DFT results

According to DFT-r2SCAN, a Zn atom (bonded to 4 O at 1.96 to 1.99 Å) in In-Ga-Zn oxide (amorphous, 1:3:6 metal atomic ratio) (defect-free, melt-quenched sample 6) (remark: such values missed their lab check; a learned potential made the glass) has a quadrupole coupling C_Q of ⁶⁷Zn of 23.3 MHz and a field-gradient asymmetry η of 0.42.
At the LAK on r2SCAN geometries level, a Zn atom (bonded to 5 O; 3.74 Å from the defect) at an O vacancy holding two H (charge 0; as two H on metals; the missing O was bonded to 2 Ga and 1 Zn; nearest metals Ga at 1.7 Å, Ga at 2.0 Å, Zn at 2.4 Å, Zn at 3.0 Å and Zn at 3.3 Å) in gallium zinc oxide (amorphous, 1 Ga per 1 Zn) (remark: such values missed their lab check; a learned potential made the glass) shows a quadrupole coupling C_Q of ⁶⁷Zn of -32.2 MHz.
At the HSE06 on r2SCAN geometries level, a Zn atom (bonded to 4 O; 3.39 Å from the defect) at an O vacancy holding two H (charge 0; as two H on metals; the missing O was bonded to 1 In, 1 Ga and 2 Zn; nearest metals In at 2.1 Å, Zn at 2.1 Å, Zn at 2.1 Å, Ga at 2.5 Å and Zn at 3.4 Å) in In-Ga-Zn oxide (amorphous, 1:1:2 metal atomic ratio) (remark: such values missed their lab check; a learned potential made the glass) shows a quadrupole coupling C_Q of ⁶⁷Zn of -28.9 MHz.
At the DFT-r2SCAN level, a Zn atom (bonded to 4 O at 2.01 to 2.11 Å) in indium zinc oxide (amorphous, 1 In per 3 Zn) (defect-free, melt-quenched sample 5) (remark: such values missed their lab check; a learned potential made the glass) shows a quadrupole coupling C_Q of ⁶⁷Zn of -11.4 MHz and a field-gradient asymmetry η of 0.29.
According to HSE06 on r2SCAN geometries, a Zn atom (bonded to 4 O; 3.54 Å from the defect) at two interstitial H from a split H2 (charge 0; as one H on metal and a hydroxyl; the metals nearest to either H are Zn at 1.7 Å, Zn at 1.7 Å, Zn at 2.3 Å, Zn at 2.4 Å and Zn at 2.6 Å) in indium zinc oxide (amorphous, 1 In per 5 Zn) (remark: such values missed their lab check; a learned potential made the glass) has a quadrupole coupling C_Q of ⁶⁷Zn of -16.3 MHz.
At the DFT-r2SCAN level, a Zn atom (bonded to 3 O; to 4 O without the defect; 2.53 Å from the defect) at an O vacancy with one H 2.8 Å away (charge -1; as H on metal; the missing O was bonded to 2 Ga and 2 Zn; the metals nearest to the vacant site are Ga at 1.5 Å, Ga at 1.6 Å, Zn at 2.5 Å, Zn at 2.8 Å and Ga at 3.6 Å) in reduced-density amorphous InGaZnO4 (ρ = 5.24 g cm⁻³) (remark: such values missed their lab check; a learned potential made the glass; metals trap two of the electrons, and in HSE06 such forms are almost never as stable as charge +1) shows a quadrupole coupling C_Q of ⁶⁷Zn of 53.4 MHz and a field-gradient asymmetry η of 0.46.
At the LAK on r2SCAN geometries level, a Zn atom (bonded to 3 O and 1 H; to 4 O without the defect; 1.90 Å from the defect) at an O vacancy holding one H (charge +1; as H on metal; the missing O was bonded to 1 Ga and 2 Zn; nearest metals Ga at 1.7 Å, Zn at 2.0 Å, Zn at 2.1 Å, Ga at 3.0 Å and Zn at 3.4 Å) in gallium zinc oxide (amorphous, 1 Ga per 2 Zn) (remark: such values missed their lab check; a learned potential made the glass) shows a quadrupole coupling C_Q of ⁶⁷Zn of -38.1 MHz.
At the HSE06 on r2SCAN geometries level, a Zn atom (bonded to 4 O; 3.12 Å from the defect) at an O vacancy (charge +2; the missing O was bonded to 2 In and 1 Zn; nearest metals Zn at 2.1 Å, In at 2.4 Å, In at 2.8 Å, Zn at 3.1 Å and Zn at 3.1 Å) in In-Ga-Zn oxide (amorphous, 2:1:3 metal atomic ratio) (remark: such values missed their lab check; a learned potential made the glass; includes a lasting rearrangement of the glass) shows a quadrupole coupling C_Q of ⁶⁷Zn of 16.6 MHz.
According to LAK on r2SCAN geometries, a Zn atom (bonded to 4 O; 3.42 Å from the defect) at an O vacancy (charge +2; the missing O was bonded to 4 Zn; nearest metals Zn at 2.1 Å, Zn at 2.6 Å, Zn at 2.7 Å, Zn at 2.8 Å and Zn at 3.4 Å) in gallium zinc oxide (amorphous, 1 Ga per 5 Zn) (remark: such values missed their lab check; a learned potential made the glass; the sign means little, as η is near 1) has a quadrupole coupling C_Q of ⁶⁷Zn of 19.6 MHz.
According to HSE06 on r2SCAN geometries, a Zn atom (bonded to 4 O; to 3 O without the defect; 2.97 Å from the defect) at interstitial H (charge -1; as H on metal; nearest metals Ga at 1.6 Å, Ga at 2.7 Å, Zn at 3.0 Å, Zn at 3.0 Å and Ga at 3.1 Å) in gallium zinc oxide (amorphous, 2 Ga per 1 Zn) (remark: such values missed their lab check; a learned potential made the glass; usually not the lowest form at this charge) has a quadrupole coupling C_Q of ⁶⁷Zn of -7.5 MHz.
According to LAK on r2SCAN geometries, a Zn atom (bonded to 4 O; 2.54 Å from the defect) at interstitial H (charge +1; as a hydroxyl; nearest metals Zn at 2.4 Å, Zn at 2.5 Å, In at 2.7 Å, In at 2.7 Å and Zn at 3.0 Å) in amorphous In-Zn oxide (In:Zn = 1:2) (remark: such values missed their lab check; a learned potential made the glass) has a quadrupole coupling C_Q of ⁶⁷Zn of -20.7 MHz.
According to HSE06 on r2SCAN geometries, a Zn atom (neighbours O at 2.05, 2.10, 2.12 and 2.14 Å; H at 1.74 Å; nearest metal Ga at 2.87 Å; 1.74 Å from the defect) at interstitial H (charge -1; as H on metal; nearest metals Zn at 1.7 Å, Zn at 2.0 Å, In at 2.4 Å, In at 2.8 Å and Ga at 3.6 Å) in amorphous In-Ga-Zn oxide (In:Ga:Zn = 2:3:1) (remark: such values missed their lab check; a learned potential made the glass; usually not the lowest form at this charge; includes a lasting rearrangement of the glass) has a quadrupole coupling C_Q of ⁶⁷Zn of 13.0 MHz and a field-gradient asymmetry η of 0.60.
At the HSE06 on r2SCAN geometries level, a Zn atom (neighbours O at 1.97, 1.98 and 1.99 Å; H at 1.68 Å; nearest metal Ga at 2.89 Å; 1.68 Å from the defect) at interstitial H (charge -1; as H on metal; nearest metals Zn at 1.7 Å, Zn at 1.7 Å, Ga at 2.6 Å, Ga at 3.0 Å and Zn at 3.6 Å) in In-Ga-Zn oxide (amorphous, 1:3:2 metal atomic ratio) (remark: such values missed their lab check; a learned potential made the glass; usually not the lowest form at this charge) shows a quadrupole coupling C_Q of ⁶⁷Zn of 20.4 MHz and a field-gradient asymmetry η of 0.51.
At the DFT-r2SCAN level, a Zn atom (bonded to 5 O at 1.96 to 2.48 Å) in gallium zinc oxide (amorphous, 5 Ga per 1 Zn) (defect-free, melt-quenched sample 6) (remark: such values missed their lab check; a learned potential made the glass) shows a quadrupole coupling C_Q of ⁶⁷Zn of 18.9 MHz and a field-gradient asymmetry η of 0.81.
At the LAK on r2SCAN geometries level, a Zn atom (bonded to 4 O; 2.63 Å from the defect) at interstitial H (charge -1; as a hydroxyl; nearest metals Zn at 2.4 Å, In at 2.5 Å, Zn at 2.6 Å, Zn at 3.0 Å and In at 3.0 Å) in In-Ga-Zn oxide (amorphous, 2:1:2 metal atomic ratio) (remark: such values missed their lab check; a learned potential made the glass; it may ionize in a larger cell; metals trap two of the electrons, and in HSE06 such forms are almost never as stable as charge +1; includes a lasting rearrangement of the glass) shows a quadrupole coupling C_Q of ⁶⁷Zn of 21.8 MHz.